BC adsorbed on the Al-terminated Al3Ta(110) surface was studied in rev-vdW-DF2 (remark: this method missed its lab check), where its formation energy (against BH3(g), CH4(g) and H2(g)) equals 1.50 eV.